{"formula": "In3 S3 Sb3 Se1 Te5", "sg": "Cm, #8", "xc": "MACE-MPA-0+D3(BJ) (machine-learned potential)", "Voigt–Reuss–Hill shear modulus [GPa]": 13.09, "Hill Young's modulus EH [GPa]": 34.43, "highest Γ-point phonon frequency of the simulation cell [cm-1]": 235.3, "mixing enthalpy with respect to Cm In₃Sb₃SeTe₈ and Cm In₃Sb₃SeS₈ [meV atom⁻¹]": 25.15, "Poisson's ratio (Hill)": 0.315, "longitudinal sound velocity vl (polycrystalline) [km/s]": 2.826}
{"formula": "Al1 N4 Sc3", "sg": "Cmmm, #65", "case": "C incorporated on the N sublattice (next to 1 Al and 5 Sc), 1/16 substitution", "xc": "DFT (PBEsol)", "a-axis length [Å]": 6.197, "unit-cell edge length b [Å]": 8.818, "c [Å]": 3.106, "doped-site bond distance d_avg, averaged over the 6 nearest neighbours [Å]": 2.210, "ΔV_atom/V_atom [%]": 0.709}
{"formula": "Ba2GaTaO6", "sg": "P4/mmm", "case": "neutral O vacancy (next to 1 Ga and 1 Ta), 30-atom cell, from the pure elements", "xc": "DFT (PBEsol)", "defect formation energy [eV]": 5.5}
{"formula": "Ag4 Au1 In5 Sn2", "sg": "Cm, #8", "xc": "PW91", "electronic density of states near the Fermi level (within about 0.4 eV) [states/eV per atom]": 0.406}
{"formula": "Al1 Cd1 In1 O4", "sg": "R3m, #160", "case": "neutral antisite In on the Cd sublattice, 28-atom supercell", "xc": "DFT (PBE)", "theoretical max. energy gap near EF [eV]": 0.823, "theoretical energy gap between occupied and unoccupied states [eV]": 0.000}
{"formula": "Pb2 S1 Se1(11-20) slab", "sg": "R-3m, #166", "case": "thickness t = 8.5 Å", "xc": "rev-vdW-DF2", "remark": "doubtful: it includes the strain energy of another functional's geometry", "surface energy [J/m²]": 0.5}
{"formula": "Cd1 Hg1 Se1 Te1", "sg": "R3m, #160", "case": "Sb incorporated on the Se sublattice, 1/7 substitution", "xc": "HSE03", "remark": "doubtful", "total spin moment ms of the cell [μB]": 3}
{"formula": "Ge3 Sn1(11-20) slab", "sg": "R3m, #160", "case": "8.3 Å thick hydrogen-passivated film", "xc": "RPBE", "ionization potential (IP) [eV]": 4.4}